Computed values

| Crystal | Space group | System | Functional | Remark | Result |
|---|---|---|---|---|---|
| Mg4AuSn | R-3m | - | HSE | - | DOS within ~0.4 eV of EF 0.324 states/eV per atom |
| tetragonal HfZrMoZn | P4mm | neutral Zr-on-Zn antisite defect (ZrZn), periodic cell with 32 atoms | r2SCAN+SOC | - | DOS within ~0.4 eV of EF 0.814 states/eV per atom |
| tetragonal La₂NiAl₄Ge₂ | I4/mmm | - | HSE | - | DOS within ~0.4 eV of EF 0.346 states/eV per atom |
| hexagonal BaFe₂Al₉ | P6/mmm | neutral C at an interstitial site (Cᵢ), periodic cell with 24 atoms | HSE | - | DOS within ~0.4 eV of EF 0.248 states/eV per atom |
| ε-TaN | P-62m | Ga-on-Ta substitution (GaTa) (6-fold site), on 1 of 18 sublattice sites | optPBE-vdW | - | DOS within ~0.4 eV of EF 0.139 states/eV per atom |
| Ti3Pd2Al2 | R-3m | neutral Al vacancy, 28-atom cell | r2SCAN+D3(BJ) | doubtful | DOS within ~0.4 eV of EF 0.716 states/eV per atom; spin polarization near the Fermi level 15.68 %; net magnetic moment of the simulation cell (spin only) 6.868 μB; maximum local spin moment 0.816 μB |
| hexagonal Ti₄AuSbN₂ | P-6m2 | - | r²SCAN | - | DOS within ~0.4 eV of EF 0.678 states/eV per atom |
| NpO | Fm-3m | - | LDA+U | doubtful | DOS within ~0.4 eV of EF 0.785 states/eV per atom; spin polarization near the Fermi level 45.21 % |
| Mg5RhCu4 | P4/mmm | - | GGA-PBEsol | - | DOS within ~0.4 eV of EF 0.316 states/eV per atom |
| monoclinic MgRuO₄ | P2/c | - | r²SCAN | - | DOS within ~0.4 eV of EF 0.614 states/eV per atom |
| orthorhombic Ta₃FeIr₄ | Cmmm | - | r²SCAN | - | DOS within ~0.4 eV of EF 0.473 states/eV per atom; spin polarization near the Fermi level 11.97 %; maximum local spin moment 2.462 μB |
| MnIrCoGe | F-43m | Fe substituting for Ir, 1 in 8 | GAM | - | DOS within ~0.4 eV of EF 0.451 states/eV per atom; spin polarization near the Fermi level 20.84 %; net magnetic moment of the simulation cell (spin only) 39.65 μB; maximum local spin moment 3.502 μB |